Simulation summary

| Compound | Space group | Case | Method | Remark | Total spin population on the Al atoms [electrons] | Total spin population on the C atoms [electrons] | Total spin population on the Ge atoms [electrons] | Total spin population on the O atoms [electrons] |
|---|---|---|---|---|---|---|---|---|
| alpha-Al2O3 | R-3c | C on Al's site next to Ge on Al's site, charge -1, spin 1/2, about C3 symmetry | HSE06 | this charge is never the stable one | 0.02 | 0.03 | 0.46 | 0.49 |